Simulation summary

When Ca on Ga's site next to Ca on Ga's site in wurtzite GaN in P63mc (charge -1, spin 1/2, about Cs symmetry, nucleus: Ga with 4 N at 1.94 to 1.96 Å, 3.36 Å from the atom with the most spin) is calculated with HSE06 (remark: the isotropic part lacks core polarization), the ⁶⁹Ga principal hyperfine coupling constant (smallest in magnitude) is -8.10 MHz, the intermediate-magnitude principal value of the ⁶⁹Ga hyperfine tensor is -9.32 MHz and the ⁶⁹Ga principal hyperfine coupling constant (largest in magnitude) is -9.63 MHz.
When an Al-on-Ga substitution adjacent to a Zn-on-Ga substitution in monoclinic gallium oxide (charge 0, spin 1/2, on the Ga site with 4 O at a mean 1.84 Å and the Ga site with 6 O at a mean 2.00 Å, about C1 symmetry, nucleus: Ga with 4 O at 1.83 to 1.86 Å, 3.22 Å from the atom with the most spin) is calculated with HSE06 (remark: the isotropic part lacks core polarization), the ⁶⁹Ga principal hyperfine coupling constant (smallest in magnitude) is -21.3 MHz, the intermediate-magnitude principal value of the ⁶⁹Ga hyperfine tensor is -22.9 MHz and the ⁶⁹Ga principal hyperfine coupling constant (largest in magnitude) is -23.2 MHz.
We ran HSE06 on a Ga-on-Zr substitution in monoclinic zirconia in P21/c, No. 14 (charge +2, spin 3/2, about C1 symmetry, nucleus: Ga with 5 O at 1.87 to 2.17 Å, part of the defect, 2.17 Å from the atom with the most spin) (remark: a lower, rearranged state exists; the isotropic part lacks core polarization) and found that its ⁶⁹Ga principal hyperfine coupling constant (smallest in magnitude) is -35.3 MHz, its intermediate-magnitude principal value of the ⁶⁹Ga hyperfine tensor is -36.1 MHz and its ⁶⁹Ga principal hyperfine coupling constant (largest in magnitude) is -36.8 MHz.
We ran HSE06 on an Au-on-Ga substitution in GaAs (gallium arsenide) (charge +1, spin 3/2, about C3v symmetry, nucleus: Ga with 4 As at 2.45 to 2.47 Å, 4.04 Å from the atom with the most spin, mean of 3 alike) (remark: the ground state is unsure; the isotropic part lacks core polarization) and found that its ⁶⁹Ga principal hyperfine coupling constant (smallest in magnitude) is -5.49 MHz, its intermediate-magnitude principal value of the ⁶⁹Ga hyperfine tensor is -11.1 MHz and its ⁶⁹Ga principal hyperfine coupling constant (largest in magnitude) is -11.6 MHz.